First-principles data

## Sr4Cu2Al3 (C2/m)
DFT-PBEsol results
average DOS within approximately ±0.2 eV of the Fermi level: 0.672 states/eV per atom

## Ti2Rh3 (I4/mmm), (001) surface, 7.5 Å film
DFT-HSE06 results
average DOS within approximately ±0.2 eV of the Fermi level: 0.727 states/eV per atom

## Sr3ZnIn (Cmcm), (001) surface, 8.5 Å film
DFT-PBEsol results
average DOS within approximately ±0.2 eV of the Fermi level: 0.821 states/eV per atom

## GaV₄MgC₂ (P-6m2, no. 187), (11-20) surface plane, thickness t = 4.4 Å
r²SCAN+D3(BJ)-ATM results
average DOS within approximately ±0.2 eV of the Fermi level: 0.696 states/eV per atom

## AlLa₂Si (P2₁/m, no. 11), (1 0 0) surface plane, thickness t = 17.5 Å
OFR2 results
average DOS within approximately ±0.2 eV of the Fermi level: 1.130 states/eV per atom

## RuCuAl4 (P4/mmm), (101) surface, 6.7 Å film
DFT-PBEsol results
remark: doubtful: the k-mesh, or the interpolation on it, may be too coarse
average DOS within approximately ±0.2 eV of the Fermi level: 0.507 states/eV per atom

## IrRh2Zn (I-4m2), (100) surface, 7.6 Å film
r²SCAN+SOC results
average DOS within approximately ±0.2 eV of the Fermi level: 0.942 states/eV per atom

## RuTi₂ (I4/mmm, no. 139), (1 0 0) surface plane, thickness t = 6.1 Å
DFT-HSE06 results
average DOS within approximately ±0.2 eV of the Fermi level: 0.737 states/eV per atom

## Ga₂V₃ (P4/mbm, no. 127)
HISS results
average DOS within approximately ±0.2 eV of the Fermi level: 0.355 states/eV per atom

## IrMg₂Ca (Cmcm, no. 63), (0 1 0) surface plane, thickness t = 10.2 Å
DFT-HSE06 results
remark: doubtful
average DOS within approximately ±0.2 eV of the Fermi level: 0.420 states/eV per atom

## Ta2Pd (P4/nmm), (100) surface, 8.2 Å film
DFT-PBEsol results
average DOS within approximately ±0.2 eV of the Fermi level: 0.948 states/eV per atom

## Zn₃Cu₂Nb (P4/mmm, no. 123)
GAM results
average DOS within approximately ±0.2 eV of the Fermi level: 0.370 states/eV per atom

## MoZr₂HfC₄ (R3m, no. 160)
DFT-HSE06 results
average DOS within approximately ±0.2 eV of the Fermi level: 0.171 states/eV per atom

## Y6Ru5Ag, (001) film, about 7 Å thick ({110} on the underlying cubic axes)
DFT (LDA) results
average DOS within approximately ±0.2 eV of the Fermi level: 1.190 states/eV per atom

## CaGa4 (I4/mmm)
DFT-HSE06 results
average DOS within approximately ±0.2 eV of the Fermi level: 0.161 states/eV per atom

## TaMo8 (I4/mmm)
r²SCAN+SOC results
average DOS within approximately ±0.2 eV of the Fermi level: 0.515 states/eV per atom